Calculated properties

rutile (titania), tungsten-for-titanium substitution (WTi), charge 0, spin 1, about Cs symmetry, nucleus: Ti with 6 O at 1.88 to 2.01 Å, 2.89 Å from the atom with the most spin / r²SCAN on HSE06 geometries (remark: not checked against measurements) / nuclear quadrupole coupling constant CQ of ⁴⁷Ti: 20.6 MHz
aluminium nitride, oxygen-for-nitrogen substitution paired with a titanium-for-aluminum substitution (ON–TiAl), charge +1, spin 1/2, about Cs symmetry, nucleus: Ti with 3 N at 1.94 to 2.07 Å and 1 O at 2.10 Å, part of the defect and with the most spin / PBEsol on HSE06 geometries (remark: not checked against measurements) / nuclear quadrupole coupling constant CQ of ⁴⁷Ti: -24.9 MHz
monoclinic HfO2 (P21/c), S on O's site next to Ti on Hf's site, charge +1, spin 1/2, on the O site with 3 Hf at a mean 2.08 Å, about C1 symmetry, nucleus: Ti with 6 O at 1.87 to 2.45 Å and 1 S at 2.32 Å, part of the defect, 2.32 Å from the atom with the most spin / DD-PBE0 on HSE06 geometries (remark: not checked against measurements; this charge is never the stable one) / nuclear quadrupole coupling constant CQ of ⁴⁷Ti: -36.9 MHz
tetragonal SrTiO3 (I4/mcm), Pt on Ti's site, charge +1, spin 1/2, about C1 symmetry, nucleus: Ti with 6 O at 1.84 to 2.07 Å, 3.98 Å from the atom with the most spin / DD-PBE0 on HSE06 geometries (remark: not checked against measurements; some of the distortion may be the host's own) / nuclear quadrupole coupling constant CQ of ⁴⁷Ti: 7.97 MHz